formula & case & theory & remark & result \\
\hline
pristine (010) facet of Pnma NiSi (smallest lattice constant b) & surface Ni atom (bonded to 4 Si, and to Cl and Ta of the adsorbate; 0.3 Å above the adsorbate-free surface's top heavy atom) beside intact adsorbed TaCl5, coverage 0.89 per nm² & r2SCAN ΔSCF on r2SCAN+rVV10 geometries & its lab check passed, but had no case like this; the thin slab distorts; the surface is metastable, as it has a lower form; at best metastable, as a reacted form is lower & core-level Ni 2p3/2 binding-energy shift (relative to the substrate's own line) -0.57 eV; initial-state part of the Ni 2p3/2 shift (relative to the substrate's own line) -0.56 eV; final-state (screening) part of the Ni 2p3/2 shift (relative to the substrate's own line) -0.01 eV \\
gaseous bis(1-dimethylamino-2-methyl-2-propoxo)nickel (Ni(dmamp)2) & Ni atom (bonded to 2 O and 2 N), isolated molecule & r2SCAN ΔSCF on r2SCAN+rVV10 geometries & its lab check passed, but lacked some of these elements; functionals disagree widely; less sure for a transition metal in a compound & core-level Ni 2p3/2 binding-energy shift (relative to Ni bonded to 4 C in gaseous Ni(CO)4) -2.82 eV; initial-state part of the Ni 2p3/2 shift (relative to Ni bonded to 4 C in gaseous Ni(CO)4) -3.61 eV; final-state (screening) part of the Ni 2p3/2 shift (relative to Ni bonded to 4 C in gaseous Ni(CO)4) 0.79 eV \\
Ni(111) (clean surface) & surface Ni atom (bonded to 9 Ni; level with the surface's top heavy atom; one of 16 alike) & RPBE ΔSCF on r2SCAN+rVV10 geometries & about the mean of a spin-split line & core-level Ni 2p3/2 binding-energy shift (relative to the substrate's own line) -0.34 eV \\